Simulation summary

r2SCAN+rVV10 gives a C atom (bonded to H, N and C, and to Si of the surface; one of 2 alike) of intact adsorbed pyrrole on bare (100)-oriented silicon surface with asymmetric dimers in a primitive (2×2) pattern (adsorbed at an areal density of 0.85/nm²) a bonded C–H distance of 1.09 angstrom, a bonded C–N distance of 1.47 angstrom, a C-C bond distance of 1.56 angstrom, a bond length between adsorbate C and surface Si of 2.00 angstrom and a Δz above the uppermost heavy atom of the adsorbate-free surface of 1.5 angstrom. r2SCAN+rVV10 gives a C atom (in C3H9Si; bonded to 3 H and Si; one of 3 alike) of the adsorbed product of the step SiMe3(NMe2) → SiMe3* + NMe2* on O(2×1)/Mo(110) with threefold-hollow adsorption at θ_O = 0.5 (adsorbed at an areal density of 0.89/nm²) (remark: the product may have lower forms) a bonded C–H distance of 1.09 angstrom, a bonded C–Si distance of 1.86 angstrom and a Δz above the uppermost heavy atom of the adsorbate-free surface of 2.7 angstrom. r2SCAN+rVV10 gives a C atom (bonded to 3 H and Al; one of 2 alike) of intact adsorbed AlMe2Cl on α-cristobalite SiO2(101) with 4.9 Si-CH3 per nm² (coverage 0.61 per nm²) a bonded C–H distance of 1.09 angstrom, a bonded C–Al distance of 1.96 angstrom and a Δz above the uppermost heavy atom of the adsorbate-free surface of 1.1 angstrom. r2SCAN+rVV10 gives a C atom (bonded to 3 H and C; C-C 1.54 Å; the lower in binding energy of 2 such; one of 3 alike) of gaseous 2,2,6,6-tetramethyl-3,5-heptanedione (enol) (Hthd) (free gas-phase molecule) a bonded C–H distance of 1.09 angstrom. r2SCAN+rVV10 gives a C atom (in C3H7Cl2Si; bonded to 2 H and 2 C) of reacted Si(nPr)Cl3 (split into C3H7Cl2Si (on O) and Cl (on Hf)) on HfO2 (amorphous, 6.7 surface OH per nm²) (adsorbed at an areal density of 0.84/nm²) (remark: one small patch, and a learned potential made the glass; other products may be lower) a bonded C–H distance of 1.09 angstrom, a shortest C–C bond length of 1.52 angstrom, a largest bond length d(C–C) of 1.53 angstrom and a Δz above the uppermost heavy atom of the adsorbate-free surface of 4.4 angstrom. r2SCAN+rVV10 predicts that a C atom (in C3H7Cl2Si; bonded to 2 H and 2 C) of the adsorbed product of the step O-H* + Si(nPr)Cl3 → O-Si(nPr)Cl2* + HCl on hydroxyl-terminated α-Al2O3(0001) at a bridging OH coverage of 15.3 nm⁻² (adsorbed at an areal density of 0.73/nm²) (remark: the product may have lower forms) has a bonded C–H distance of 1.09 angstrom, a shortest C–C bond length of 1.52 angstrom, a largest bond length d(C–C) of 1.53 angstrom and a Δz above the uppermost heavy atom of the adsorbate-free surface of 2.9 angstrom. r2SCAN+rVV10 predicts that a C atom (in C2H5S; bonded to 3 H and C) of reacted EtSH (split into C2H5S (on Zn) and H (on O)) on bare non-crystalline InGaZnO4 (adsorbed at an areal density of 0.86/nm²) (remark: one small patch, and a learned potential made the glass; other products may be lower) has a bonded C–H distance of 1.09 angstrom, a C-C bond distance of 1.51 angstrom and a Δz above the uppermost heavy atom of the adsorbate-free surface of 1.1 angstrom. r2SCAN+rVV10 predicts that a C atom (in C2H6N; bonded to 3 H and N; one of 2 alike) of the adsorbed product of the step SiMe3* → SiMe2* + Me* (earlier: SiMe3(NMe2) dissociates at its bond to NMe2) on clean W(110) surface (adsorbed at an areal density of 0.88/nm²) (remark: the product may have lower forms) has a bonded C–H distance of 1.10 angstrom, a bonded C–N distance of 1.47 angstrom and a Δz above the uppermost heavy atom of the adsorbate-free surface of 2.7 angstrom. r2SCAN+rVV10 gives a C atom (in C3H9Si; bonded to 3 H and Si; one of 3 alike) of the adsorbed product of the step N-H* + SiMe3(NMe2) → N-SiMe3* + HNMe2 on TiN(111), with a full layer of NH in the places of the next N (coverage 1.08 per nm²) (remark: an idealized termination; the product may have lower forms) a bonded C–H distance of 1.09 angstrom, a bonded C–Si distance of 1.89 angstrom and a Δz above the uppermost heavy atom of the adsorbate-free surface of 2.7 angstrom. r2SCAN+rVV10 predicts that a C atom (in C2H5O3Zn; bonded to 2 H, C and Zn) of the adsorbed product of the step O-ZnEt* + O3 → O-Zn(CH2CH2-OOOH)* (earlier: ZnEt2 binds at O-H and loses Et as C2H6) on hydroxylated wurtzite ZnO(0001), with 5.6 bridging OH per nm² (coverage 0.92 per nm²) (remark: the slab has an unscreened polarization field; the product may have lower forms) has a bonded C–H distance of 1.09 angstrom, a C-C bond distance of 1.51 angstrom, a bonded C–Zn distance of 1.96 angstrom and a Δz above the uppermost heavy atom of the adsorbate-free surface of 3.0 angstrom. r2SCAN+rVV10 gives a C atom (bonded to 2 H, C and Zn; one of 2 alike) of gaseous diethylzinc (ZnEt2) (isolated molecule) a bonded C–H distance of 1.10 angstrom, a C-C bond distance of 1.53 angstrom and a bonded C–Zn distance of 1.93 angstrom. r2SCAN+rVV10 predicts that a C atom (in C2H5; bonded to 2 H and C, and to Si of the surface) of reacted C2H4 (turned into C2H5 (with H from the slab, on Si)) on H-terminated Si0.5Ge0.5(100)-(2×1) (one H per dimer atom) (adsorbed at an areal density of 0.82/nm²) (remark: one random arrangement of the alloy; other products may be lower) has a bonded C–H distance of 1.10 angstrom, a C-C bond distance of 1.53 angstrom, a bond length between adsorbate C and surface Si of 1.89 angstrom and a Δz above the uppermost heavy atom of the adsorbate-free surface of 1.7 angstrom. r2SCAN+rVV10 gives a C atom (bonded to 3 H and O) of intact adsorbed MeOH on bare AlN(10-10) (coverage 1.08 per nm²) (remark: at best metastable, as a reacted form is lower) a bonded C–H distance of 1.09 angstrom, a bonded C–O distance of 1.45 angstrom and a Δz above the uppermost heavy atom of the adsorbate-free surface of 2.6 angstrom. r2SCAN+rVV10 gives a C atom (in C5H4; bonded to H and 2 C, and to Ru of the surface; C-C 1.41 to 1.47 Å, C-surface Ru 2.46 Å; one of 2 alike) of the adsorbed product of the step C5H5* → C5H4* + H* (earlier: Cp is adsorbed alone) on clean Ru(0001) surface (adsorbed at an areal density of 0.99/nm²) (remark: the product may have lower forms) a bonded C–H distance of 1.08 angstrom and a Δz above the uppermost heavy atom of the adsorbate-free surface of 2.3 angstrom. r2SCAN+rVV10 predicts that a C atom (in C8H13Pt; bonded to H, 2 C and Pt; one of 4 alike) of reacted Pt(MeCp)Me3 (split into C8H13Pt (on Si) and CH3 (on Si)) on clean NiSi(010) slab (Miller indices referred to the Pnma cell with b shortest) (adsorbed at an areal density of 0.89/nm²) (remark: the thin slab distorts; the surface is metastable, as it has a lower form; other products may be lower) has a bonded C–H distance of 1.08 angstrom, a shortest C–C bond length of 1.42 angstrom, a largest bond length d(C–C) of 1.43 angstrom, a bonded C–Pt distance of 2.39 angstrom and a Δz above the uppermost heavy atom of the adsorbate-free surface of 4.8 angstrom. r2SCAN+rVV10 predicts that a C atom (bonded to H and 2 C, and to Ir of the surface; C-C 1.44 to 1.45 Å, C-surface Ir 2.34 Å) of intact adsorbed CoCp2 on clean Ir(111) surface (adsorbed at an areal density of 0.98/nm²) (remark: partly dissociated, with a bond stretched by over 18%) has a bonded C–H distance of 1.08 angstrom and a Δz above the uppermost heavy atom of the adsorbate-free surface of 2.5 angstrom.